Simulation summary

At the scalar-relativistic MP2 level, an isolated He⁰–Ni⁰ atom pair (lowest electronic state found, relative to the separate atoms) (remark: not checked against measurements) shows an E_int at R = 0.6 Å of 65.58 eV, an E_int at R = 0.7 Å of 37.71 eV, an E_int at R = 0.8 Å of 21.54 eV, an E_int at R = 0.9 Å of 12.14 eV, an E_int at R = 1 Å of 6.889 eV and an E_int at R = 1.1 Å of 4.207 eV.

At the r2SCAN+rVV10 level, the tetragonal (P42/nmc) phase of ZrO2 doped with La on 12.5% of cation sites, with 3.12% of the O sites vacant for charge compensation (clamped to the polar phase's (001) plane at +2% biaxial strain, in its own lowest orientation, one quasi-random Zr28La4O62 cell) (remark: not checked against measurements; the tetragonal cell is distorted, and is tetragonal only on average) shows a computed band gap (counting any defect levels) of 4.2 eV.

At the transition-state theory on rev-vdW-DF2//r2SCAN+rVV10 level, the reaction MoOF3* + H2 → MoHOF2* + HF on amorphous SiO2 with 4.1 OH per nm², carrying the product of O-H* + MoOF4 → O-MoOF3* + HF (1.45 nm² cell, gas at 10 Pa) (remark: not checked against measurements; one patch of a glass that a learned potential made; the slab has a lower form) shows an Arrhenius activation energy E_a with the adsorbed state as initial state, T = 250 °C of 1.72 eV, a lg(k/s⁻¹) for the reaction starting from the adsorbed state, 250 °C of -6.9, a common logarithm of the rate coefficient for the reverse process (per second) at 250 °C of 10.1 and a log10 γ (γ = reaction probability per collision) at 250 °C of -19.0.

According to transition-state theory on HSE06-D3(BJ)//r2SCAN+rVV10, the reaction Si-H* + Ru(C6H6)(chd) → Si-Ru(chd)(C6H6·H)* (Ru(C6H6)(chd) = (benzene)(1,3-cyclohexadiene)ruthenium) on Si(100)-(2×1), with one H on each dimer atom (1.18 nm² cell, gas at 10 Pa) (remark: r2SCAN+rVV10 missed its lab check on sticking probabilities; a higher saddle may lie on the way; a lower path may exist; an unconfirmed saddle) has an Arrhenius activation energy E_a with the adsorbed state as initial state, T = 250 °C of 0.82 eV, a lg(k/s⁻¹) for the reaction starting from the adsorbed state, 250 °C of 4.8, a common logarithm of the rate coefficient for the reverse process (per second) at 250 °C of 6.7 and a log10(r_fwd / s⁻¹) per site at 250 °C, reverse reaction neglected of -2.5.

According to r2SCAN+rVV10//rev-vdW-DF2, scission of a ring bond in cyclo[C(C)CCCHCHCH]*, yielding CCCHCHCHCC*, on Ru(10-15) (remark: not checked against measurements) has a reaction energy at infinite separation of the adsorbed species of 0.17 eV.

According to LDA on r2SCAN+rVV10 geometries, an unsupported (101) nanosheet comprising 8 cationic layers of orthorhombic Pca21-HfO2 (polar axis c, with 1 HCl taken up on each face per 36 Å² cell) (remark: not checked against measurements) has an energy of the parent bulk crystal relative to the bulk monoclinic (P21/c) phase of 48.6 meV per cation.

At the PBE0-D3(BJ)//ωB97X-D3(BJ) level, the O⁻ + GeI2⁺ ion-pair channel of gas-phase GeOI2 under electron impact (remark: not checked against measurements) shows a thermochemical reaction threshold ΔE(0 K) of 10.90 eV.

According to transition-state theory on rev-vdW-DF2//r2SCAN+rVV10, the reaction [CH3O3S]* + HfCp(NMe2)3 → NMe2* + [CH3O3S]Hf(C5H5)(NMe2)2 (HfCp(NMe2)3 = (cyclopentadienyl)tris(dimethylamido)hafnium) at a full inhibitor layer of methanesulfonic acid (bound by MeSO3H + NH2* → CH3SO3* + NH3; 3.4 per nm²), less one molecule per cell, on amorphous Si3N4 with 4.3 NH2 and 4.3 NH per nm² (1.16 nm² cell, gas at 10 Pa) (remark: not checked against measurements; a higher saddle may lie on the way; an unconfirmed saddle; its edge-sharing tetrahedra may be unusually reactive; one patch of a glass that a learned potential made; the slab has a lower form; with estimated vibrations) has a log10 of the site-normalized net reaction rate in s⁻¹ at 150 °C, with competing channels neglected of -33.9, a log10 of the site-normalized net reaction rate in s⁻¹ at 250 °C, with competing channels neglected of -28.3 and a log10 of the site-normalized net reaction rate in s⁻¹ at 350 °C, with competing channels neglected of -24.4.

At the r2SCAN level, the F–N complex (F_O–N_O) in theta-aluminium oxide (in its lowest form at each charge) (remark: not checked against measurements) shows a V_rel (q = -2, E_F = VBM) of 9.8 Å^3, a relaxation volume ΔV_rel of the -2 charge state, Fermi energy at the conduction band edge of -4.5 Å^3, a gradient of formation energy against tensile biaxial strain, (001) plane, charge -2, p-type limit (E_F at VBM) of -214 meV/% and a first derivative of the defect formation energy with respect to tensile strain, [100] uniaxial stress, q = -2, Fermi level pinned at the top of the valence band of -67 meV/%.

At the ωB97M-V//ωB97X-D3(BJ) level, the gas-phase reaction SnOI2⁻ → SnI2 + O⁻ (remark: not checked against measurements) shows a dissociation energy at 0 K of 4.03 eV.

At the r2SCAN-D4//ωB97X-D3(BJ) level, the electron-attachment-induced cleavage of vapor-phase ScBr2(NH2) into neutral ScBr(NH2) and the atomic bromine anion (remark: not checked against measurements) shows a thermochemical reaction threshold ΔE(0 K) of 1.47 eV.

According to a mean-field microkinetic model on optB88-vdW//rev-vdW-DF2 (worse than guessing on published processes), thermal ALD of Ni2Si on Ni-terminated δ-Ni2Si(100) (axes b < a < c) from Ni(iPr-amd)2, then SiCl4, then H2 (doses: 10 Pa for 2 s then 100 Pa for 10 s then 100 Pa for 10 s, with 5 s purges, iPr-amd: N,N'-diisopropylacetamidinate) (remark: this model missed its lab check; growth from the precursor alone may be false; the model has no sink for the precursor's carbon, so any that stays limits growth; unlimited, CVD-like growth from an endless supply of gas, off the film's composition, with solid C favoured) has a net Ni GPC at 100 °C of 330 atoms/nm², a net Si GPC at 100 °C of 0.011 atoms/nm², a net Ni GPC at 200 °C of 40 atoms/nm², a net Si GPC at 200 °C of 0.64 atoms/nm², a net Ni GPC at 400 °C of 2000 atoms/nm² and a net Si GPC at 400 °C of 1.8 atoms/nm².

At the rev-vdW-DF2 level, SiBrCl3/NbSi2(10-12) (Si-terminated) (remark: this method missed its lab check) shows an energy of adsorption (negative = exothermic) of -0.44 eV and a formation energy w.r.t. HCl(g) + SiH4(g) + HBr(g) + H2(g) of -3.55 eV.

According to PBEsol, a substitutional H dopant (H_C) in diamond (carbon) (charge -1, 2 unpaired electrons, H relaxed off the site) (remark: its small supercell probably lowers the symmetry; from a small supercell, whose images affect the defect strongly) has an on-site spring constant k_min of hydrogen in the most compliant direction of 5.5 eV/Å², an on-site force constant of H along the intermediate principal axis of 5.6 eV/Å² and a H self-force constant along the stiffest principal axis of 30.3 eV/Å².

At the LAK + Boltzmann transport with a constant mean free path level, La3Pt2 (R-3) (r2SCAN structure) (remark: the same calculation in r2SCAN missed its lab check; the mean Hall coefficient's sign depends on the scattering that is assumed) shows a weak-field ordinary Hall coefficient at 295 K with the magnetic field along the a axis of -1.28 ×10⁻¹⁰ m³/C, an ordinary part of the weak-field Hall coefficient at 295 K for H//c (R_H < 0 if electron-like) of 3.35 ×10⁻¹⁰ m³/C and a direction-averaged ordinary low-field Hall coefficient R_H at 295 K (negative for electrons) of 0.263 ×10⁻¹⁰ m³/C.

At the r2SCAN-D4//ωB97X-D3(BJ) level, the gas-phase dissociative electron attachment e⁻ + CF3CH=CHCF3 → CF3CHCH⁻ + CF3 (parent molecule: (E)-1,1,1,4,4,4-hexafluoro-2-butene) (remark: not checked against measurements) shows a thermochemical reaction threshold ΔE(0 K) of 2.88 eV.